Calculated properties

otherwise H-terminated Si(001)-(2×1) with rebonded SB steps, reaction SiHCl(g) → SiHCl* (addition to dangling bonds; the Si atom bridges the two sites) at two neighbouring rebonded atoms at a step's foot (bare Si and bare Si), 4.73 nm² cell by r²SCAN+rVV10 → change in the product's energy relative to the separated reactants on including ZPE 0.10 eV
LaF3(0001), ligand transfer F* + TiCl4 → Cl* + TiFCl3, which hands Cl to a top La atom (originally bonded to 9 F), 1.33 nm² cell by r²SCAN+rVV10 (remark: other bonds change too) → change in zero-point energy from the separated reactants to the separated products 0.01 eV
bare WC(0001), ending in W, etch step XeF2(g) → F (on 1 W) + XeF (on 3 W) (XeF2 breaking its Xe-F bond), 0.88 nm² cell by r²SCAN+rVV10 → zero-point correction to ΔEr, infinitely separated reactants to product 0.00 eV
bare GaN(10-10), etch step *GaF + HF(g) → *GaF-F + H (on 1 N) (HF splitting its H-F bond; once the site has reacted with 1 HF), 0.99 nm² cell by r²SCAN+rVV10 (remark: other bonds change too) → zero-point term in the energy of reaction, referenced to the separated reactants 0.11 eV
Co(0001) with 1.2 Br/nm² on the terrace, etch step *Co + *Br → CoBr(g) (the Co is an adatom, and takes Br from the terrace), 0.84 nm² cell by r²SCAN+rVV10 (remark: the open-shell product is less sure) → zero-point energy correction to the reaction energy, products separated -0.03 eV
W(110) with 3.5 F per nm² on its terrace, etch step *WF4 + *F → WF5(g) (the W is an adatom, and takes F from the terrace), 1.13 nm² cell by r²SCAN+rVV10 (remark: the open-shell product is less sure; the reference surface isn't in its lowest form; the surface rearranged as it relaxed) → zero-point energy correction to the reaction energy, products separated -0.03 eV
α-cristobalite SiO2(101) with 4.9 single silanols per nm², reaction O-Hf(NEtMe)3* + H2Se → O-Hf(NEtMe)2(SeH)* + HNEtMe (co-reactant's ligand exchange; following O-H* + Hf(NEtMe)4 → O-Hf(NEtMe)3* + HNEtMe; the grafted Hf is bonded to one O and one OH of the surface), 1.63 nm² cell by r²SCAN+rVV10 (remark: other bonds change too) → zero-point correction to ΔE_rxn, from the separated reactants to the separated products 0.19 eV
F-passivated Ge(111), reaction H(g) + F* → HF(g) (abstraction by a radical) at a surface Ge atom, 1.25 nm² cell by r²SCAN+rVV10 → zero-point correction to ΔE_rxn, from the separated reactants to the separated products 0.18 eV